Calculated properties

Calculations on GaIn₂PSb₂ (Imm2) (sheared by +3.6% between the [100] and [001] axes) with PET-OMat-S (machine-learned potential) yield a wavenumber of the lowest-lying optical phonon at the Brillouin zone centre (negative if imaginary) of 42.30 cm^-1. With PET-MAD-S 1.6 (machine-learned potential), we obtain for PdPtSi (F4̄3m) (+1.5% [001] uniaxial strain) a wavenumber of the lowest-lying optical phonon at the Brillouin zone centre (negative if imaginary) of 157.9 cm^-1. With MACE-MPA-0 (machine-learned potential), we obtain for Ag₅Au₄Sn₃ (P3m1) a wavenumber of the lowest-lying optical phonon at the Brillouin zone centre (negative if imaginary) of 12.04 cm^-1. With PBEsol, we obtain for AlAs₂Ga₃P₂ (Cm) a wavenumber of the lowest-lying optical phonon at the Brillouin zone centre (negative if imaginary) of 63.88 cm^-1.